According to r2SCAN+rVV10, a free-standing (100) film of 5 cation layers cut from polar orthorhombic (Pca21) ZrO2 (polar axis c, bare) (remark: this method missed its lab check; it may have no barrier to the lower form; only metastable) has a change from the bulk in the spacing between cation layers 1 and 2 (counted from the surface, mean of both faces) of 1.3 % and a change from the bulk in the spacing between cation layers 2 and 3 (counted from the surface, mean of both faces) of 1.1 %.
According to r2SCAN+rVV10, an M-phase (P21/c) HfO₂ (100) film with 6 layers of metal ions and vacuum on both sides (with 3 adsorbed H₂O per face in a 27 Å² surface unit cell) (remark: not checked against measurements; some molecules are loosely bound and turn easily; sensitive to the arrangement of H) has a change from the bulk in the spacing between cation layers 1 and 2 (counted from the face with the higher vacuum level) of 0.1 %, a change from the bulk in the spacing between cation layers 2 and 3 (counted from the face with the higher vacuum level) of -0.1 %, a change from the bulk in the spacing between cation layers 3 and 4 (counted from the face with the higher vacuum level) of 0.0 %, a change from the bulk in the spacing between cation layers 4 and 5 (counted from the face with the higher vacuum level) of -0.1 % and a change from the bulk in the spacing between cation layers 5 and 6 (counted from the face with the higher vacuum level) of -0.1 %.
At the r2SCAN+rVV10 level, an unsupported 2-cation-layer (111) slab cleaved from ferroelectric o-Hf₀.₅Zr₀.₅O₂ (Pca21) (1 × (F⁻ adsorbate on the positive side, substitutional F at an O site on the negative side) per 45 Å² cell, Hf and Zr occupying alternate planes, polar along c) (remark: not checked against measurements) shows a change from the bulk in the spacing between cation layers 1 and 2 (counted from the polarization's positive face) of -0.1 %.